CsCrGeTe3 [P21/m]; r2SCAN+rVV10; sizes of spin moments (with spin-orbit coupling, Cr): 3.17 μB; net spin moment (with spin-orbit coupling): 3.01 μB per formula unit
orthorhombic GaCoSe3 [Pnma, No. 62]; r2SCAN shifted to the HSE06 gap; refractive index at 589 nm (along a): 3.71; refractive index at 589 nm (along b): 4.32; refractive index at 589 nm (along c): 3.98